DFT results

| compound | case | functional | remark | integrated IR absorption intensity per cell, polarised along the surface normal [km/mol] |
|---|---|---|---|---|
| OH-terminated α-cristobalite SiO2(101) with 4.9 single Si-OH groups per nm² | band of the Si-O stretch of OH bonded to Hf and Si (one mode per cell) at the reacting site before the step O-HfCl3* + Me2NNH2 → O-HfCl2(NHNMe2)* + HCl (earlier: HfCl4 binds at O-H and loses Cl as HCl), cell area 1.6 nm² | PBEsol | not checked against measurements; less sure, as it couples to atoms that were held | 26 |